C15H10Cl3NO2 in P-1
functional: HSE06
theoretical band gap E<sub>g</sub>: 3.4 eV

MgCdBr4 in R-3m
functional: r²SCAN+rVV10
principal component of the electric field gradient at the magnesium site: 0.23 ×10²¹ V/m²
asymmetry parameter η of the Mg EFG tensor: 0.00
absolute value of eQV_zz/h at the magnesium nucleus: 1.11 MHz
maximum magnesium nuclear quadrupole resonance (NQR) frequency: 0.333 MHz
principal component of the electric field gradient at the cadmium site: -0.23 ×10²¹ V/m²
asymmetry parameter η of the Cd EFG tensor: 0.00

CaYSn2 in Pmc21
functional: r2SCAN
bulk modulus B: 55 GPa

KHgScCl<sub>6</sub> in P-31c, trigonal
functional: r²SCAN+rVV10
principal component of the electric field gradient at the potassium site: -0.26 ×10²¹ V/m²
asymmetry parameter η of the K EFG tensor: 0.00
absolute value of eQV_zz/h at the potassium nucleus: 0.375 MHz
maximum potassium nuclear quadrupole resonance (NQR) frequency: 0.187 MHz
principal component of the electric field gradient at the scandium site: -0.32 ×10²¹ V/m²
asymmetry parameter η of the Sc EFG tensor: 0.00